Crystal	Symmetry	Case	Functional	Remark	Surface energy [J/m2]	experiment
Sc2Ni2Sn	P4/mbm	(100)-oriented surface, 10.5 Å film	PET-OMat-S (machine-learned potential)	-	1.3	-
Ir2ZnSi2	P-3m1	(0001)-oriented surface, 5.5 Å film	PET-MAD-S 1.6 (machine-learned potential)	-	1.4	-
HfTi2Si3C6	Cm	(010)-oriented surface, 9.7 Å film	PET-OMAD-S (machine-learned potential)	-	1.9	-
Cu3Al2	C2/m	(001)-oriented surface, 12.7 Å film	PBE+D3(BJ)	doubtful: it includes the strain energy of another functional's geometry	2.1	-
α-PbO2-type GeO2	-	(001)-oriented surface, 4.8 Å film	RPBE	doubtful: it includes the strain energy of another functional's geometry	0.5	-
TiNiGeSi	Pmn2_1	(100)-oriented surface, 3.9 Å film	RPBE	doubtful: it includes the strain energy of another functional's geometry	1.0	-
GaAlAsSb	P3m1	(11-20)-oriented surface, 8.3 Å film	DFT (PBE)	doubtful: it includes the strain energy of another functional's geometry	0.4	-
HfTiGa2As2	C2	(100)-oriented surface, 6.7 Å film	DFT (PBEsol)	-	1.4	-
TaMoN	P4/nmm	(100)-oriented surface, 4.6 Å film	r2SCAN meta-GGA	doubtful: it includes the strain energy of another functional's geometry	3.4	-
MoIrCuAl6	I4mm	(100)-oriented surface, 4.0 Å film	DFT-LDA	-	1.6	-
beta-Si3N4	-	(0001)-oriented surface, 5.9 Å film	DFT (PBE)	-	2.6	Si3N4 (phase not stated): mean surface energy 1.8 J/m² (powder, clean, not oxidised)
Ti2MoSi6	C222	(001)-oriented surface, 12.9 Å film	DFT-LDA	doubtful: it includes the strain energy of another functional's geometry	2.3	-